Simulation summary

rev-vdW-DF2 gives trigonal Sb₄AsSe₇ [P3̄m1] a volume of 26.3 Å³ per atom.
r2SCAN+rVV10 gives monoclinic SnTe₅ [C2] a volume of 32.1 Å³ per atom.